dried amorphous SiO₂ surface with strained, exposed Si and a free OH density of 1.4 nm⁻², C atom (in C5HF6O2; bonded to H and 2 C) of reacted hexafluoroacetylacetone (enol) (split into C5HF6O2 (on Si) and H (on O)), coverage 0.69 per nm² by HSE06 ΔSCF on r2SCAN+rVV10 geometries (remark: its lab check passed, but had no case like this; one small patch, and a learned potential made the glass; the surface is metastable, as it has a lower form; other products may be lower) → core-level C 1s binding energy (from the vacuum level of the adsorbate-free surface, calibrated to one measured line) 291.30 eV
gas-phase dissociative ionization e⁻ + CuCp2 → CuCp⁺ + Cp + 2 e⁻ by PBE0-D3(BJ)//ωB97X-D3(BJ) (remark: not checked against measurements) → thermochemical threshold energy at 0 K 9.52 eV